First-principles data

Calculations on a Ra atom occupying a K lattice site in potassium tritelluride (K2Te3) [Pnma] (1 in 16) with r2SCAN meta-GGA yield a lattice constant a of 16.27 Å, a lattice constant b of 10.13 Å, a lattice constant c of 4.763 Å, a mean distance from the doped site to its 8 nearest neighbours of 3.684 Å and a change in volume per atom of 0.980 %.